{"compound": "K18BiP5", "space_group": "Cm", "method": "HSE06 with spin-orbit coupling", "SOC-induced band gap narrowing (HSE06) [eV]": 0.28}
{"compound": "Pb2Sb2Te3", "space_group": "R-3m", "method": "HSE06 with spin-orbit coupling", "SOC-induced band gap narrowing (HSE06) [eV]": 0.00, "band gap calculated using HSE06 without spin–orbit coupling [eV]": 0.00}